Simulation summary

* isolated slab with 7 metal-atom layers built from bulk P42/nmc HfO2 in the (112) orientation, indexed on a 3.6 × 3.6 × 5.2 Å cell, bare: one-shot HSE06 on r2SCAN+rVV10 orbitals and geometries (remark: not checked against measurements; the film left that phase as it relaxed, and what it became depends on the search) slab energy in excess of the bulk crystal divided by the total area of both surfaces 1.517 J m⁻², energy above the bulk monoclinic (P21/c) polymorph 647.3 meV per cation
* isolated slab with 6 metal-atom layers built from bulk P42/nmc ZrO2 in the (001) orientation, indexed on a 3.6 × 3.6 × 5.2 Å cell, with 3 H2O taken up on each face per 26 Å² cell: LDA on r2SCAN+rVV10 geometries (remark: not checked against measurements; the film left that phase as it relaxed, and what it became depends on the search) surface excess energy per unit area relative to the parent crystal and gaseous H2O at 0 K, averaged over both sides -1.026 J m⁻², energy above the monoclinic bulk (space group P21/c), with H2O referenced to the free molecule at 0 K -221.2 meV per cation
* vacuum-separated Hf0.5Zr0.5O2 (001) slab containing 8 cation planes and constructed from the non-centrosymmetric orthorhombic structure (space group Pca2_1), polar axis c, Hf and Zr in alternate planes, bare, faces named by its polarization as cut: PBEsol on r2SCAN+rVV10 geometries (remark: not checked against measurements; the film left that phase as it relaxed, and what it became depends on the search) slab energy in excess of the bulk crystal divided by the total area of both surfaces 1.629 J m⁻², energy above the bulk monoclinic (P21/c) polymorph 391.9 meV per cation, vacuum level offset ΔE_vac (positive polar face minus negative polar face) -0.14 eV